| compound | system | theory | remark | result |
|---|---|---|---|---|
| Ti-doped tetragonal ZrO₂ (P42/nmc) with 6.25% of the cation sites substituted | clamped to the polar phase's (111) plane at -2% biaxial strain, in its own lowest orientation, one quasi-random Zr30Ti2O64 cell | r2SCAN+rVV10 | not checked against measurements | direction-averaged optical permittivity 5.13 |
| m-hafnia | Hf-site Cr, charge +1, spin 1/2, about C1 symmetry, nucleus: Cr with 6 O at 1.64 to 2.22 Å, part of the defect and with the most spin | DD-PBE0 on HSE06 geometries | transition-metal guests' couplings missed their lab check; the orbital term is left out, and may be large | ⁵³Cr isotropic hyperfine parameter a 27.5 MHz; anisotropic hyperfine constant b of ⁵³Cr (A∥ = a + 2b) 27.1 MHz |
| the aqueous cleavage of the Si-N bond of SiF3-N(SiH3)2 (a cluster model of silicon nitride) by HCl | 3 further explicit waters, etchant at 1 mol/L, its parts already together, associative path | r2SCAN-D4/SMD//B3LYP-D4 | this method missed its lab check | Gibbs energy of the third reaction intermediate (adduct) minus the summed Gibbs energies of the individual reactants at 25 °C 14.0 kJ/mol; Gibbs energy of the fourth transition state relative to the separated reactants (Si-Cl forms and H transfer, 25 °C) 51.9 kJ/mol; ΔG(INT4) vs. separated reactants (adduct, 25 °C) 38.1 kJ/mol; free energy of TS5 (Si-N bond breaking) at 25 °C with respect to the separated reactants 46.3 kJ/mol; Gibbs free energy of the product complex relative to the separated reactants at 25 °C 12.1 kJ/mol |
| gaseous CHCCHO | 10 Pa in 100 Pa of N2 | unimolecular rate theory on r2SCAN-D4//PBE0-D3(BJ) | the same calculation in ωB97M-V missed its lab check on main-group rates; faster routes may be missing | log10 of the upper limit to the total single-step unimolecular decomposition rate in s⁻¹ at 100 °C -30.1; log10 of the upper limit to the total single-step unimolecular decomposition rate in s⁻¹ at 200 °C -20.7; log10 of the upper limit to the total single-step unimolecular decomposition rate in s⁻¹ at 300 °C -14.6; log10 of the upper limit to the total single-step unimolecular decomposition rate in s⁻¹ at 400 °C -10.4; temperature for an upper-limit total one-step unimolecular decomposition rate of 0.01 s⁻¹ 785 °C |